Calculated properties

crystal	system	theory	remark	¹⁷O quadrupole coupling C_Q (eQV_zz/h) [MHz]
low-density amorphous InGaZnO4 (5.24 g/cm³)	O atom (bonded to 1 In, 1 Ga and 1 Zn; 3.29 Å from the defect) at an O vacancy holding one H (charge -1; as H on metal; the missing O was bonded to 1 Ga and 2 Zn; nearest metals Zn at 1.6 Å, Ga at 1.7 Å, Zn at 2.1 Å, Zn at 2.8 Å and Zn at 3.7 Å)	HSE06 on r2SCAN geometries	such values missed their lab check; a learned potential made the glass; it may ionize in a larger cell; metals trap two of the electrons, and in HSE06 such forms are almost never as stable as charge +1	4.57